Simulation summary

Q: What does DD-PBE0 give for an O vacancy occupied by a single H atom in amorphous In-Ga-Sn-O (In:Ga:Sn = 1:1:1) (site-averaged) (remark: a learned potential made the glass; not checked against measurements; leaves out levels buried in the valence band, so may be too shallow; some of its traps are shallow in r2SCAN, and may ionise in a larger cell)?
A: The position of the filled Kohn-Sham defect state relative to the CBM, q = -1 is -1.55 eV.

Q: What does r2SCAN meta-GGA give for an O vacancy holding one H in amorphous SnO2 (mean over sites) (remark: a learned potential made the glass; not checked against measurements; leaves out levels buried in the valence band, so may be too shallow; some of its traps are shallow in r2SCAN, and may ionise in a larger cell)?
A: The position of the filled Kohn-Sham defect state relative to the CBM, q = -1 is -0.13 eV.

Q: What does HISS give for an O vacancy holding one H in amorphous Al-Sn-Zn oxide (Al:Sn:Zn = 1:2:4) (mean over sites) (remark: a learned potential made the glass; not checked against measurements; leaves out levels buried in the valence band, so may be too shallow; some of its traps are shallow in r2SCAN, and may ionise in a larger cell)?
A: The position of the filled Kohn-Sham defect state relative to the CBM, q = -1 is -1.56 eV.